Simulation summary

IGZO (space group P2/m), complex formed by the O self-interstitial and substitutional Hf on the In site, Ga and Zn ordered in rows, charge 0, spin 1/2, on the In site with 6 O at a mean 2.19 Å, about Cs symmetry, nucleus: O with 1 O at 2.02 Å, 1 Zn at 2.07 Å, 1 Hf at 2.08 Å and 1 In at 2.08 Å, part of the defect and with the most spin, mean of 2 alike by r2SCAN on HSE06 geometries (remark: this charge is never the stable one) -> nuclear quadrupole coupling constant of ¹⁷O -5.09 MHz, spin-up minus spin-down electron count in the atom's Voronoi cell 0.475 electrons
the gas-phase reaction WEt5 → WEt4 + Et by ωB97M(2)//PBE0-D3(BJ) -> ΔH_diss(298 K) of the bond 177.5 kJ/mol
(-111) facet of monoclinic HfO2 hydroxylated to 2.3 terminal and 2.3 bridging OH sites per nm², band of the bend of CH bonded to two C (mixed with the C-C stretch of CH bonded to two C; skeletal bend at C bonded to two C and N; the 2nd highest in wavenumber of 9 such; one mode per cell) at the reacting site after the step OH* + aniline → NHPh* + H2O, slab model with a cell area of 1.3 nm² by rev-vdW-DF2 (remark: not checked against measurements; the product may have lower forms) -> per-cell infrared absorption intensity for light polarized normal to the surface 0.9 km/mol
gas-phase dissociation Sn(tBu)(NMe2)⁻ → Sn(tBu) + NMe2⁻ by ωB97M-V//ωB97X-D3(BJ) (remark: not checked against measurements) -> D(0 K) 2.80 eV
the reaction MoOBr4* → MoOBr3* + Br* on Si-terminated Mo3Si(110) by rev-vdW-DF2 (remark: this method missed its lab check) -> ETS − EIS, with the adsorbed reactant as initial state 0.12 eV, saddle-point energy with respect to the gaseous reactant -3.68 eV
Al(CH3)3Cl* + Rh(CO)2* → Al(CH3)2Cl* + Rh(CH3)(CO)2* on Rh(211) by optB88-vdW//rev-vdW-DF2 (remark: this method puts whole depositions too far uphill; a pose with a barely broken bond is lower) -> reaction energy E_rxn, non-interacting separate adsorbates -1.30 eV
bare W(110), reaction HfCl4 → HfCl3* + Cl* (dissociative adsorption), 1.13 nm² cell by rev-vdW-DF2//r2SCAN+rVV10 (remark: r2SCAN+rVV10 missed its lab check on barriers; a lower path may exist) -> barrier height referenced to the adsorbed state 0.10 eV, apparent barrier referenced to separated reactants -2.65 eV, reverse activation energy -0.02 eV, overall barrier height, largest energy difference between any state and a later, higher one 0.13 eV
magnesium aluminate spinel, substitutional As on the Mg site by DFT-r2SCAN -> number of unpaired electrons in the +3 charge state 0.0, number of unpaired electrons in the +1 charge state 0.0, number of unpaired electrons in the 0 charge state 1, number of unpaired electrons in the -1 charge state 0.0, local magnetic moment on the As atom in charge state 0, within its PAW sphere 0.41 μ_B
In2O3 with an amorphous structure, O atom (bonded to 4 In; 2.68 Å from the defect) at an O vacancy holding one H (charge +1; as H on metal; the missing O was bonded to 4 In; nearest metals In at 1.9 Å, In at 2.2 Å, In at 2.3 Å, In at 2.5 Å and In at 3.7 Å) by LAK on r2SCAN geometries (remark: such values missed their lab check; a learned potential made the glass) -> electric quadrupole coupling constant C_Q of the O-17 nucleus 2.84 MHz
CH2OH on O-precovered Ru(0001) (3.9 O/nm²), periodic surface cell of 1.02 square nanometres by optB88-vdW//rev-vdW-DF2 (remark: the same calculation in rev-vdW-DF2 missed its lab check on clean surfaces) -> ΔEf (vs. CH4(g), H2O(g), H2(g)) 0.96 eV, ΔΔE_ads vs. clean surface (positive = weaker binding) 0.14 eV
diamond cubic Si (space group Fd-3m), interstitial Cr, in the lowest form on its migration path by DFT-HSE06 (remark: the same calculation in r2SCAN missed its lab check) -> isotropic elastic dipole in charge state +1 with the Fermi level at the VBM (positive for lattice expansion) 5.4 eV
Mo(110) (clean) vs. a-SiO2 (4.1 OH nm⁻²), initial uptake of HfCl4 after the inhibitor (dimethylamino)trimethylsilane (100 Pa; a layer with a one-molecule gap in each cell wherever it stays), precursor supplied at 10 Pa by transition-state theory on rev-vdW-DF2//r2SCAN+rVV10 (no better than guessing on published processes) (remark: this method missed its lab check on sticking probabilities; first steps on ideal surfaces, not a film's selectivity; one patch of a glass that a learned potential made; the slab has a lower form; this approach missed its lab check on selectivity; uptake on Mo(110) may be too high; uptake on SiO2 may be too high) -> orders of magnitude by which uptake on Mo(110) is faster than on SiO2 at 150 °C 3.1, orders of magnitude by which uptake on Mo(110) is faster than on SiO2 at 250 °C 3.4
(100) surface of β-ZrF4, reaction ZrCl3* + F* + SiCl4(g) → ZrCl4* + SiFCl3(g) at a top Zr atom (originally bonded to 6 F), in-plane supercell area: 1.54 nm2 by r2SCAN+rVV10 (remark: not checked against measurements; a state may be metastable) -> reaction energy ΔE for taking up the ligand 0.26 eV
the gas-phase dissociative ionization e⁻ + Ta(NtBu)Cl → TaCl + NtBu⁺ (rearranged) + 2 e⁻ by PBE0-D3(BJ)//ωB97X-D3(BJ) (remark: not checked against measurements; includes a large, rough spin-orbit shift; a ground state's spin is unsure) -> minimum energy thermochemically required for the reaction at 0 K 11.89 eV
substitutional defect Ge_Sn in an unsupported 1T-SnS2 sheet one monolayer thick by rev-vdW-DF2 (remark: such values missed their lab check) -> E(0/2+) - E_VBM -0.18 eV, E_CBM - E(0/2+) 1.67 eV, (+2/0) charge transition level relative to the vacuum level -7.13 eV
ordered In0.75Al0.25As (space group P-43m), substitutional Na on the Al site, atomically ordered alloy, each species in equilibrium with its pure elemental phase by DFT-HSE06 (remark: not converged with the cell's size; not checked against measurements) -> defect formation energy of the -1 charge state for EF at the valence band edge 3.22 eV
Ru on Ta(110) in pseudomorphic registry, 2-layer film by r2SCAN+rVV10 -> WF 4.80 eV, min. distance, first deposited layer to substrate tantalum atoms 2.64 angstrom, atoms-in-molecules (AIM) charge per atom of the first layer -0.38 e, size of the outermost atomic layer's Hirshfeld spin moment, per atom 0.97 μ_B, top-layer εd relative to EF -1.23 eV
Σ9 (221)[1-10] symmetric tilt grain boundary in rock-salt MgO by DFT-r2SCAN (remark: not checked against measurements) -> interfacial work of separation 2.72 J m⁻²
NiBi3 (space group Pnma), r2SCAN-optimized geometry with lattice parameters b < a < c by LAK + Boltzmann transport with a constant mean free path (remark: the same calculation in r2SCAN missed its lab check; without dispersion, so weakly bound layers or chains may lie too far apart; so anisotropic that a polycrystal's value can lie far from the mean) -> apparent carrier conc. n_Hall at 295 K (from magnitude of avg. RH) 1.57 ×10²² cm⁻³, carrier Hall mobility normalised to a mean free path of 1 nm at 295 K 1.68 cm²/Vs
zinc-blende ZnS (space group F-43m), substitutional Sn on the Zn site, overall spin moment 0 μB when the defect charge is +2, 1 μB when it is +1 by DD-r2SCAN -> E(1+/2+) - E_VBM 1.86 eV, E_CBM - E(1+/2+) 2.07 eV
La4CoCd (space group F-43m), r2SCAN-relaxed structure by LAK -> areal ballistic conductance for transport normal to the (001) plane 0.165 ×10¹⁵ S/m², areal ballistic conductance for transport normal to the (110) plane 0.161 ×10¹⁵ S/m², areal ballistic conductance for transport normal to the (111) plane 0.162 ×10¹⁵ S/m²
GaN:Y (33.3 cat%), layered hexagonal structure with the layers fixed flat, unstressed, disorder represented by a single Ga32Y16N48 quasirandom cell by HSE06 on r2SCAN+rVV10 geometries (remark: this method missed its lab check) -> theoretical VBM–CBM gap (counting any defect levels) 2.25 eV
alpha-alumina, N interstitial, charge +2, spin 1/2, about C1 symmetry, nucleus: O with 1 N at 1.33 Å and 3 Al at 1.90 to 2.13 Å, 1.33 Å from the atom with the most spin by DFT-HSE06 (remark: a lower, rearranged state exists) -> integrated p spin density inside the atomic PAW sphere 0.073 electrons
gaseous AsS2, name: arsenic disulfide by ωB97X-D3(BJ) -> arsenic–sulfur distance (centre to ligand) 2.023 angstrom, angle between two As–S bonds 128 °
O in place of one Ti atom 4.5 Å below the Si-terminated C49-TiSi2(021) surface, axes a < c < b, O relaxes off the site by rev-vdW-DF2 (remark: the real surface would probably be partly covered by its own adatoms) -> O height above the topmost atoms of the clean surface -4.09 angstrom, deviation of the oxygen atom from the regular lattice position 1.30 angstrom, shortest d(O–Si) 1.79 angstrom, atoms-in-molecules (AIM) charge of oxygen -1.71 e, largest host-lattice atomic displacement u_max 0.62 angstrom
C2H6 adsorbed on Si-terminated ZrSi2(021) (axes c < a < b) by rev-vdW-DF2 (remark: this method missed its lab check) -> energy of adsorption (negative = exothermic) -0.20 eV, E_f (vs. CH4(g), H2(g)) 0.51 eV
amorphous SiO2 on rutile SnO2(101), mean line of the regular Sn atoms inside the rutile SnO2 in a stack by r2SCAN ΔSCF on HSE06 geometries (remark: one small model of the interface) -> core-level Sn 3d5/2 binding energy (from the valence band maximum of rutile SnO2, calibrated to one measured line) 484.61 eV
gaseous NbPhCl4 by PBE0-D3(BJ) -> Nb-C internuclear separation (center-ligand) 2.110 angstrom, d_min(Nb-Cl), central atom to ligand 2.272 angstrom, max. Nb-Cl bond length (central atom to ligand) 2.314 angstrom, partial charge on the central Nb from IAO population analysis 1.30 e, Bader charge of the central Nb atom 2.35 e
gaseous GeMe2(OCH2CF3), name: dimethyl(2,2,2-trifluoroethoxo)germanium by ωB97M-V//ωB97X-D3(BJ) (remark: not checked against measurements) -> adiabatic IE 6.38 eV
cobalt disilicide, close-packed step with a triangular microfacet (type B) between (111) terraces, CaF2-type, no reconstruction, vicinal (110) with 4.3 Å wide terraces ending in a complete Si-Co-Si trilayer, step one trilayer high, 2nd-lowest-energy edge (PBEsol, mid-range μ), minimum edge CN = 3 on Si, +1 Si per period vs. bulk plus terraces, at the Si site with CN = 9 (r_cut = 2.76 Å) by DFT-PBEsol -> displacement Δz from the ideal bulk site along the outward normal of the vicinal surface 0.00 angstrom, mean bond strain with respect to the bulk crystal -1.5 %
dinickel silicide (space group Pnma), C bound to the Si vacancy, C coordinated by 6 Ni by DFT-r2SCAN -> QTAIM atomic charge q(C) -0.77 e, C Bader volume 8.4 Å³
Si2ON2 (space group Cmc21), Ag on Si's site by DFT-HSE06 -> zero-phonon line (ZPL) for electron capture at q = -1 3.87 eV, Franck–Condon relaxation energy on electron trapping by the -1 charge state 0.67 eV, mean energy of the phonons coupled to electron capture by a center of charge -1 106 meV, HR factor S, lower limit (e⁻ capture, charge state -1) 6.3, classical electron capture barrier for charge state -1 3.84 eV, free-to-bound emission peak (radiative electron capture, initial q = -1) 3.21 eV